Simulation summary

Crystal, Symmetry, Case, Functional, Remark, Result
Hf3Zr4TiN8, R-3m, -, OFR2, -, density of states within about 0.4 eV of the Fermi level 0.343 states/eV per atom
monoclinic ordered Sc3As2Te0.5S0.5, No. 12, -, MS1, -, density of states within about 0.4 eV of the Fermi level 0.328 states/eV per atom; energy of mixing from Sc3As2S and Sc3As2Te in the Immm structure 4.483 meV/atom
trigonal Pt2Al3 intermetallic, No. 164, "Ti_Pt, 1 in every 18 substituted", optB88-vdW, -, density of states within about 0.4 eV of the Fermi level 0.289 states/eV per atom
orthorhombic Co13Ni3 intermetallic, No. 38, "neutral v_Ni (next to 9 Co and 3 Ni), 32 atoms per supercell", r2SCAN, -, density of states within about 0.4 eV of the Fermi level 0.815 states/eV per atom; spin polarisation near the Fermi level -68.24 %; net spin moment of the cell 50.37 μB; largest spin moment on one atom 1.944 μB
trigonal Sn2AsTe, No. 164, "P_Te (site 2 of 2), 1 in every 9 substituted", r2SCAN, -, density of states within about 0.4 eV of the Fermi level 0.437 states/eV per atom
trigonal Mg3Y3Pt2Al intermetallic, No. 157, -, HLE17, -, density of states within about 0.4 eV of the Fermi level 0.728 states/eV per atom
tetragonal MnFe4Ni15 intermetallic, No. 123, -, LDA (VWN), -, density of states within about 0.4 eV of the Fermi level 0.940 states/eV per atom; spin polarisation near the Fermi level -40.96 %; largest spin moment on one atom 3.151 μB
V12Pt3As, Pmmm, -, HSE06, "doubtful: the average over energy may be far from the value at the Fermi level itself, and can even change the other way", density of states within about 0.4 eV of the Fermi level 0.649 states/eV per atom
TaMn4Ru, F-43m, "neutral Ru vacancy, 24-atom cell", PBEsol, "doubtful: the average over energy may be far from the value at the Fermi level itself, and can even change the other way", density of states within about 0.4 eV of the Fermi level 1.294 states/eV per atom
rhombohedral Ba2Mg3Ag intermetallic, No. 166, -, SOGGA, -, density of states within about 0.4 eV of the Fermi level 0.876 states/eV per atom
Ti3TaGe2Si6, C222, "neutral Ta-on-Ti antisite (next to 4 Ge and 6 Si), 48-atom cell", LDA, -, density of states within about 0.4 eV of the Fermi level 0.291 states/eV per atom
rhombohedral ferric oxide (Fe2O3), No. 167, "Cu_Fe, 1 in every 16 substituted", r2SCAN, "doubtful: the cells may be in different spin or electronic states, so their differences needn't come from the stated change", density of states within about 0.4 eV of the Fermi level 0.183 states/eV per atom
D019 Ti3In, P63/mmc, "Bi substituting for In, 1 in 6", TM, -, density of states within about 0.4 eV of the Fermi level 1.188 states/eV per atom
Ti2Ge, P4/nmm, "neutral Ti vacancy (8-fold site), 24-atom cell", TM, -, density of states within about 0.4 eV of the Fermi level 0.916 states/eV per atom
ZrWMo2S8, P3m1, -, r2SCAN+SOC, -, density of states within about 0.4 eV of the Fermi level 0.135 states/eV per atom
MgHf4InN2, P-6m2, "neutral N vacancy, 32-atom cell", r2SCAN+rVV10, -, density of states within about 0.4 eV of the Fermi level 0.482 states/eV per atom